First-principles data

- amorphous InGaZnO$_4$ cooled from the melt at 3 K/ps, O atom (bonded to 1 In, 1 Ga and 2 Zn; 2.77 Å from the defect) at an O vacancy (charge +2; the missing O was bonded to 3 In and 1 Zn; nearest metals In at 2.2 Å, In at 2.3 Å, In at 2.6 Å, Zn at 2.7 Å and Ga at 3.1 Å): r²SCAN (remark: not checked against measurements; a learned potential made the glass; without the cell's charged background, about 0.2 eV higher per unit of positive charge; with the core hole its sign may differ) initial-state contribution to the O 1s binding energy shift from the average over O atoms in the defect-free film 1.01 eV, initial-state ΔBE(O 1s) vs. the same atom without the defect 0.57 eV